First-principles data

* gaseous CH2I, name: iodomethyl radical: binary-encounter-Bethe (BEB) theory on G0W0 levels//ωB97X-D3(BJ) (remark: not checked against measurements) total ionization cross section at an incident electron energy of 70 eV 8.31 Å², total ionization cross section at an incident electron energy of 100 eV 7.71 Å², total ionization cross section at an incident electron energy of 200 eV 5.70 Å², total ionization cross section at an incident electron energy of 500 eV 3.17 Å², total ionization cross section at an incident electron energy of 1000 eV 1.88 Å²
* amorphous In-Zn-O with In:Zn = 1:2, Zn atom (bonded to 4 O at 1.90 to 2.11 Å), defect-free, quenched sample 7: DFT (r2SCAN) (remark: such values missed their lab check; a learned potential made the glass) ⁶⁷Zn quadrupole coupling constant (C_Q) 27.0 MHz, asymmetry η_Q of the quadrupole coupling tensor 0.77
* bare Mo(110) surface, band of the bend of CH bonded to two C and three Mo (mixed with the C-C stretch of C bonded to three C and Mo; the 4th highest in wavenumber of 4 such; one mode per cell) at the reacting site after the step Pt(MeCp)Me3 → Pt(MeCp)Me2* + Me*, 1.1 nm² cell: rev-vdW-DF2 (remark: such values missed their lab check in r2SCAN+rVV10; other bonds also changed, which the equation doesn't show; the product may have lower forms) ν̃_harm 897 cm⁻¹
* a-SiOCN (11 at.% H, Si40O40N18C10H14 supercell), reaction Si-N + CH3OH → Si-OCH3 + H-N of one molecule with one Si-N bond, at one 1.74 Å bond picked for a low transition state, with the attacked Si bonded to 1 O and 3 N, and the leaving N to 3 Si at angles of 110° and 115° to the bond: transition-state theory on r²SCAN+rVV10 (remark: not checked against measurements; the glass is a bond-switching model; may be several orders of magnitude too high; the attacked bond doesn't fully break; no tunnelling or back reaction) log₁₀ k (k in s⁻¹, from the reactant complex, 25 °C) -0.5, common logarithm of the rate per bond in s⁻¹ at sorption equilibrium with 1 bar of gas at 25 °C -0.5
* amorphous In-Ga-O with In:Ga = 1:2, O atom (bonded to 2 In and 1 Ga; 3.83 Å from the defect) at an O vacancy holding one H (charge -1; as H on metal; the missing O was bonded to 3 Ga; nearest metals Ga at 2.0 Å, Ga at 2.0 Å, Ga at 2.6 Å, In at 3.2 Å and Ga at 3.3 Å): DFT (r2SCAN) (remark: such values missed their lab check; a learned potential made the glass; metals trap two of the electrons, and in HSE06 such forms are almost never as stable as charge +1) nuclear quadrupole coupling constant C_Q of ¹⁷O 5.00 MHz, asymmetry η_Q of the quadrupole coupling tensor 0.32
* double Cl substitution at adjacent upper and lower S sites of an isolated 2H-WS2 monolayer: hybrid DFT (HSE06) (remark: not checked against measurements) pair binding energy for neutral pair from neutral constituents (> 0 is attractive) 0.19 eV
* parallel MgCl2-on-HfS2 heterobilayer sliding from the AbC AbC to the AbC BcA configuration, sites lettered from the bottom, anions in capitals, strained to a common lattice: optB86b-vdW (remark: not checked against measurements; this method probably binds layers somewhat too strongly) interlayer binding energy for AbC AbC stacking 18.11 meV/Å^2, energy barrier for sliding out of AbC AbC stacking 15.31 meV per unit cell, sliding barrier per area out of AbC AbC stacking 1.351 meV/Å^2, sliding barrier starting from the AbC BcA stacking configuration 6.68 meV per unit cell
* the aqueous reaction SiF3(N(CH3)2) + H2O → CH3(NHCH3) + SiF3(OH), undissociated molecules at 1 mol/L in pure water, no explicit solvent: r²SCAN-D4/SMD//B3LYP-D4 (remark: checked against only a few measurements) free energy of reaction ΔG_r (T = 25 °C) -52.1 kJ/mol
* reaction Ta(CH3NCH2)(N(CH3)2)4* → Ta(N(CH3)2)4* + CH3NCH2* on N-terminated ε-TaN(10-11): r²SCAN+rVV10//rev-vdW-DF2 (remark: this method puts whole depositions too far uphill) surface reaction energy ΔE, each adsorbate in its own cell -2.36 eV
* a single Zn adatom on monolayer MoTe2: DFT (PBEsol) (remark: the same calculation in r2SCAN+rVV10 missed its lab check on metal adatoms) energy of adsorption from the free atom (negative for stable adsorption) -0.208 eV
* reaction Sc(acac)3* → Sc(acac)2* + acac* on Al/Sc-terminated Al3Sc(111) precovered with 3.4 C2H5 per nm², 2.03 nm² cell, acac: acetylacetonate: harmonic transition-state theory on optB88-vdW//rev-vdW-DF2 (remark: the same calculation in rev-vdW-DF2 missed its lab check on clean surfaces' barriers; the layer rearranges into a higher form than its reference, and a lower one may exist; DFT didn't follow the whole path; may be too fast, as any rise to the separated fragments isn't counted) log10 of the rate constant of the forward reaction in s⁻¹ at 200 °C 4.5, log10 of the rate constant of the forward reaction in s⁻¹ at 300 °C 6.1, log10 of the rate constant of the forward reaction in s⁻¹ at 400 °C 7.2
* gas-phase ion-pair formation e⁻ + GaH2(hmds) → GaH(hmds)⁺ + H⁻ + e⁻, hmds: bis(trimethylsilyl)amido: ωB97M-V//ωB97X-D3(BJ) (remark: not checked against measurements) thermodynamic threshold (T = 0 K) 8.45 eV
* GaMe3 adsorbed on hydroxylated monoclinic ZrO2(001), with 7.5 bridging OH per nm², coverage 0.93 per nm², intact: r²SCAN+rVV10 shortest bond length between an Ga atom of the adsorbate and an O atom of the surface 2.06 Å, largest change in d(Ga–C) from the free to the adsorbed molecule 0.046 Å
* the gas-phase ligand exchange HfF4 + Ga(CH3)3 → Hf(CH3)F3 + Ga(CH3)2F: r²SCAN-D4//ωB97X-D3(BJ) (remark: not checked against measurements) enthalpy change of the reaction at 298 K 81.7 kJ/mol
* PtSSe(S-Pt-Se)/PtS2, halfway between AbC AcB and AbC BaC, PtSSe on top and its atoms listed from the bottom, sites lettered from the bottom, anions in capitals, strained to a common lattice: HSE06-D3(BJ) on r²SCAN+rVV10 geometries (remark: not checked against measurements) electrostatic potential offset between vacuum plateaus (top minus bottom) 752.2 mV
* bare In0.5Ga0.5As (110) substrate, C atom (bonded to H and 2 C) of intact adsorbed acetylacetone (enol), coverage 0.69 per nm²: r²SCAN on r²SCAN+rVV10 geometries (remark: the alloy is an ordered stand-in; less sure, as electrons probably drifted into a level that the hole pulls down) atoms-in-molecules (AIM) charge on C with the core vacancy present and its charge counted -1.28 e, core-hole-induced increase in the adsorbate's Bader electron count (overestimates CT) 0.31
* interstitial O in non-crystalline In2O3, at a site where it rests at charge 0 as a peroxide ion, with O bonded to In at 2.16 Å, In at 2.22 Å, and O bonded to In at 2.11 Å, In at 2.33 Å, In at 2.53 Å, Fermi level at the conduction band minimum, against ½O2: DFT (r2SCAN) (remark: a learned potential made the glass; not checked against measurements, and a related check on crystals missed; a single hole may be bound too weakly; one site in one model) defect formation energy, q = -1 0.19 eV
* HZO (space group Pc, no. 7), H–Mg complex (H_i–Mg_Hf), net spin 1 μB at charge 0 and 0 μB at charge -1, in a metastable form at charge 0: DD-r²SCAN (remark: one charge is never the lowest (negative U); from an extrapolated curve; such values missed their lab check) Franck–Condon shift d_FC in charge state 0, from the geometry of charge state -1 1.20 eV, electron–phonon coupling strength (Huang–Rhys factor) in charge state 0, from the geometry of charge state -1 35
* amorphous In-Ga-O with In:Ga = 1:5, Ga atom (neighbours O at 1.84, 1.85 and 1.89 Å; H at 1.57 Å; nearest metal Ga at 2.95 Å; 1.57 Å from the defect) at an O vacancy holding one H (charge -1; as H on metal; the missing O was bonded to 3 Ga; nearest metals Ga at 1.4 Å, Ga at 1.9 Å, Ga at 2.0 Å, Ga at 3.2 Å and Ga at 3.5 Å): HSE06 ΔSCF on r²SCAN geometries (remark: not checked against measurements; a learned potential made the glass; metals trap two of the electrons, and in HSE06 such forms are almost never as stable as charge +1; without the cell's charged background, about 0.2 eV higher per unit of positive charge) core-electron binding energy shift ΔCEBE of Ga 2p from the Ga mean in the defect-free film -0.48 eV
* amorphous oxide with a metal composition of In:Ga:Zn = 2:2:1, O atom (neighbours Zn at 2.05 Å (which has 4 O), In at 2.14 Å (6 O), In at 2.15 Å (5 O), In at 2.18 Å (6 O)), defect-free, quenched sample 8, 1 eV broadening, energy scale calibrated to ZnO's measured peak: r²SCAN with half a core hole (remark: such values missed their lab check; a learned potential made the glass) oxygen K-edge photoabsorption onset (defined by σ reaching 0.25 Mb) 531.65 eV, O K-edge XAS centroid (528–548 eV) 538.60 eV, oxygen K-edge absorption peak energy (1st of 2 peaks) 534.0 eV, absorption peak position E_peak at the O K edge (peak 2 of 2) 539.1 eV
* Rh (space group Fm-3m), H-O pair (interstitial H and interstitial O), 108-site supercell, 3.26 Å apart, sharing 1 host neighbour, H beside 6 Rh, O beside 4 Rh: PBEsol on rescaled r²SCAN geometries (remark: not checked against measurements) E_b (positive if bound) -0.041 eV
* β-Si3N4(0001) with 6.0 Si-H and 6.0 NH per nm², etch step (*N)2(*NH)SiH + HF(g) + NH3(g) → (*N)2(*NH)SiF + H2(g) + NH3(g) (HF replacing H, with NH3 as the proton's relay), 1.50 nm² cell: HSE06-D3(BJ)//r²SCAN+rVV10 with a ωB97M-V cluster correction (remark: not checked against measurements) energy of co-adsorption of both molecules prior to reaction (exothermic negative) -1.04 eV, ΔE (separated reactants → separated products) -1.52 eV, reaction energy ΔE_r (free reactants to adsorbed products, desorption excluded) -1.89 eV, desorption energy E_des of both gas-phase products 0.37 eV
* zinc blende SiGe, Cd replacing Si (Cd_Si), an ordered alloy, charge 0, spin 1, about C3v symmetry, nucleus: Si with 4 Ge at 2.38 to 2.41 Å, 2.38 Å from the atom with the most spin, mean of 6 alike: PBEsol on HSE06 geometries (remark: the ground state is unsure; probably depends on the cell's size; the isotropic part lacks core polarization) ²⁹Si isotropic hyperfine coupling constant -1.17 MHz, anisotropic ²⁹Si hyperfine constant b (A∥ = a + 2b) -1.60 MHz
* perovskite BaTiO3 with 1 Ta for Ti and 1 N for O in 8 formula units, lowest arrangement found, stress-free, space group Cm, pseudocubic axes a ≤ b ≤ c: DFT-LDA (remark: the same calculation in r2SCAN+rVV10 missed its lab check; the cell is polar, so this may be a frozen ferroelectric's response) frequency of the a-polarised soft phonon 149 cm⁻¹, soft-mode wavenumber along b 149 cm⁻¹, ω_soft (E ∥ c) 171 cm⁻¹, soft-mode fraction of the ionic dielectric constant along a 0.32, relative contribution of the soft mode to the lattice dielectric constant along b 0.32, proportion of the ionic dielectric response along c arising from the soft phonon 0.18
* the aqueous cleavage of the Si-N bond of SiF3-N(SiH3)2 (a cluster model of silicon nitride) by F⁻, 4 further explicit waters, etchant at 1 mol/L, associative path: r²SCAN-D4/SMD//B3LYP-D4 (remark: this method missed its lab check) G_rel of the reactant complex (RC) at 25 °C, with the infinitely separated reactants set to zero 30.1 kJ/mol, G_rel of the 1st intermediate (adduct, T = 25 °C, referenced to separated reactants) -33.7 kJ/mol, ΔG_TS2 relative to the free reactants (Si-O bond forming, T = 25 °C) -9.4 kJ/mol, ΔG(separated reactants → adduct Int2) at 25 °C -23.9 kJ/mol, ΔG‡ of TS3 (step with 3 H transfers) with respect to the separated reactants at 25 °C 5.3 kJ/mol, G_rel of the 3rd intermediate (adduct, T = 25 °C, zero at isolated reactants) -37.8 kJ/mol
* adsorbed layer of AlF on Al-terminated NiAl(100), 1.0 nm² cell: optB88-vdW//rev-vdW-DF2 (remark: not checked against measurements) mean adsorption energy (per adsorbate, negative for favorable adsorption) at a surface density of 1.0 nm⁻² -2.43 eV, mean adsorption energy (per adsorbate, negative for favorable adsorption) at a surface density of 4.0 nm⁻² -2.16 eV, mean adsorption energy (per adsorbate, negative for favorable adsorption) at a surface density of 8.0 nm⁻² -2.20 eV, mean adsorption energy (per adsorbate, negative for favorable adsorption) at a surface density of 10.0 nm⁻² -2.16 eV, mean adsorption energy (per adsorbate, negative for favorable adsorption) at a surface density of 11.0 nm⁻² -2.10 eV, mean adsorption energy (per adsorbate, negative for favorable adsorption) at a surface density of 12.1 nm⁻² -1.93 eV
* amorphous Ga-Zn oxide (Ga:Zn = 1:5), O atom (bonded to 1 Ga and 2 Zn; 3.84 Å from the defect) at an O vacancy holding two H (charge +2; as one H on metal and a hydroxyl; the missing O was bonded to 2 Ga and 1 Zn; nearest metals Ga at 1.7 Å, Zn at 2.0 Å, Ga at 2.9 Å, Zn at 3.0 Å and Ga at 3.3 Å): DFT (r2SCAN) (remark: such values missed their lab check; a learned potential made the glass) nuclear quadrupole coupling constant C_Q of ¹⁷O 4.84 MHz, asymmetry η_Q of the quadrupole coupling tensor 0.19
* TiSi2 (space group Fddd), randomly placed Ag atoms on Ti sites, 6.2 per 100 lattice sites, or 19% of the Ti sites: DFT (PBEsol) density of states at the Fermi level 0.36 states/(eV atom)
* Ru segregated to the coincidence interface between Cu(111) and Ti(0001), most stable interstitial site that displaces no host atom, one solute atom per 0.66 nm², matched at 4:3 surface cells, rotated by 30°, Ti strained by -0.6% and -0.6%: DFT (r2SCAN) (remark: not checked against measurements; an idealized interface, with no sites tried inside the Ti) E_seg relative to a substitutional site in bulk Cu (negative if bound) 0.44 eV
* amorphous In-Zn oxide (In:Zn = 5:1), O atom (bonded to 4 In at 2.11 to 2.28 Å), defect-free, quenched sample 5: DFT (r2SCAN) (remark: such values missed their lab check; a learned potential made the glass) nuclear quadrupole coupling constant C_Q of ¹⁷O 1.90 MHz, asymmetry η_Q of the quadrupole coupling tensor 0.44
* rhombohedral bismuth telluride, W replacing Bi (W_Bi): r²SCAN+rVV10 Bader charge of the W atom in charge state +3 1.04 e, Bader charge of the W atom in charge state +2 1.02 e, Bader charge of the W atom in charge state +1 0.97 e, Bader charge of the W atom in charge state 0 0.90 e
* MeOH adsorbed on hydroxylated MgO(111), with 13.1 bridging OH per nm², coverage 1.09 per nm², intact: r²SCAN+rVV10 slab deformation energy 0.19 eV, energy cost of distorting the adsorbate from its free geometry to its adsorbed geometry 0.03 eV, adsorbate-surface interaction energy relative to the deformed fragments -0.81 eV, nonlocal dispersion contribution to the adsorption energy -0.14 eV, ΔZPE_ads 0.04 eV, harmonic wavenumber of the highest-frequency adsorbate mode 3194 cm⁻¹